{"formula": "Hf5NbIn2", "sg": "C2/m", "case": "Sn substituting for In, 1 in 8", "xc": "hybrid DFT (HSE06)", "remark": "doubtful: it includes the strain energy of another functional's geometry", "substitution energy [eV]": -0.1}